Simulation summary

MgCd3O4 (Pmmm) | hybrid DFT (HSE06) (remark: doubtful) | calculated energy band gap 1.26 eV
YPd5Si (P4/mmm), Ni substituting for Pd (12-fold site), 1 in 20 | r²SCAN+rVV10 | energy of substitution 1.24 eV
Sc5SiS4 (I4/m) | DFT (r2SCAN) | density of states N(E) averaged over approximately E_F ± 0.4 eV 0.415 states/eV per atom | Hill shear modulus 63.50 GPa | Young's modulus E in the Hill approximation 156.6 GPa | elastic tensor component C11 204.4 GPa | elastic tensor component C12 51.15 GPa | elastic tensor component C13 34.02 GPa
PrMnGe (P4/nmm) | hybrid DFT (HSE06) | net spin moment 2.23 μB/atom
Ti3Rh4Au (R-3m), neutral V_{Rh} center (14-fold site), supercell of 32 atoms | DFT (PBEsol) | density of states N(E) averaged over approximately E_F ± 0.4 eV 0.670 states/eV per atom
Ag7Cu (Cmmm), neutral Cu vacancy, 32-atom cell | DFT (r2SCAN) | average outward movement of the atoms coordinating the defect site -0.008 Å | maximum host-atom displacement 0.099 Å
Ti5TaC5 (P-1), neutral V_{C} center (site 3 of 3), 33-atom cell, chemical potentials of the pure elements | SevenNet-0 (machine-learned potential) | E_form 1.43 eV
Nb3WSi2C6 (P3m1) | SOGGA11 | density of states N(E) averaged over approximately E_F ± 0.4 eV 0.453 states/eV per atom
NaSrTa2O6 (Cmmm), neutral V_{O} center (site 3 of 3), 30-atom cell, chemical potentials of the pure elements | DFT (PBEsol) (remark: doubtful: a label or description may not fit the structure that was computed) | E_form 6.59 eV
HfNb2B4 (Immm) | DFT (PBEsol) | V/N 10.6 Å^3/atom
BaMg6Al2 (P4/mmm) | MACE-MPA-0 (machine-learned potential) | formation energy -0.07 eV/atom
MgYAu2Zn2 (P-3m1) | hybrid DFT (HSE06) | density of states N(E) averaged over approximately E_F ± 0.4 eV 0.385 states/eV per atom
Na2Li2CaBi2 (R-3m) | DFT-LDA | calculated minimum vertical band gap 0.379 eV
BaMoO3 (R-3m) | DFT (r2SCAN) | a 5.847 Å | unit-cell edge length c 21.57 Å
PbGa2O4 (Fd-3m) | MACE-MPA-0+D3(BJ) (machine-learned potential) | K_0 117 GPa
Cs2AcYS4 (P2/m), Br_{S} center (next to 2 Ac and 1 Y), substituted fraction x = 1/16 | DFT (r2SCAN) (remark: doubtful) | total magnetic moment per cell 0.000 μB | largest local magnetic moment (spin contribution) 0.000 μB
Cu4In4Se5S3 (Imm2) | DFT (r2SCAN) | average distance between Se and its 4 nearest neighbours 2.520 Å
HfCo2Ga (P6_3/mmc) | PBEsol+DMFT | largest screened d-shell local moment in the paramagnetic phase 0.268 μB | max. d-shell μ_inst 1.430 μB
Nb2Mn3Al (P63/mmc) | rev-vdW-DF2 | net spin moment 0.35 μB/atom
FrIBrCl (R3m) | hybrid DFT (HSE06) | a 6.707 Å | unit-cell edge length c 12.87 Å
CaNi4Si6 (I-42m), (001) surface plane, 8.4 Å thin film | DFT (PBEsol) | E_vac − E_F 4.55 eV
TiRuP (P-62m) | DFT (PBEsol) | formation energy -1.10 eV/atom
RbK4F5, (110) surface slab, ~11 Å slab cut parallel to {321} of the cubic parent structure, with Cs occupying the outermost K sites | hybrid DFT (HSE06) | ionization potential (IP) 6.53 eV
Sc3Pt2Ga3, (10-10) surface slab, about 12 Å thick, orientation given in the ordered crystal's axes, with iridium in place of the outermost platinum | rev-vdW-DF2 | E_vac − E_F 3.71 eV
ZnSnCSe (I2_12_12_1), As_{Se} center, dopant: As, 12.5% | DFT (r2SCAN) | density of states N(E) averaged over approximately E_F ± 0.4 eV 0.165 states/eV per atom
Ti2NiPd5 (I4/mmm) | RPA@r²SCAN | formation energy -0.61 eV/atom
Hf2Mo2C3 (C2/m), (110) surface plane, 9.0 Å thin film | hybrid DFT (HSE06) (remark: doubtful: it includes the strain energy of another functional's geometry) | E_surf 2.96 J/m^2
CoPd (P-6m2), (11-20) surface plane, 4.0 Å thin film | HSE12s (remark: doubtful: it includes the strain energy of another functional's geometry) | E_surf 1.33 J/m^2
CaMg3Cu3 (P6_3/m) | SG4 | calculated energy band gap 0.00 eV
KCaAs (P4/nmm), (100) surface plane, 12.7 Å thin film | DFT-LDA | ionization potential (IP) 3.68 eV
InGe6Te8 (R-3) | rev-vdW-DF2 | V/N 30.1 Å^3/atom
Al2V2O7 (C2/c), neutral v_{O} center (site 2 of 4), supercell of 44 atoms | r²SCAN50 | calculated widest band gap in the vicinity of the Fermi level 5.532 eV | calculated energy of the lowest unoccupied state relative to the highest occupied state 5.532 eV | total magnetic moment per cell 10 μB | largest local magnetic moment (spin contribution) 1.533 μB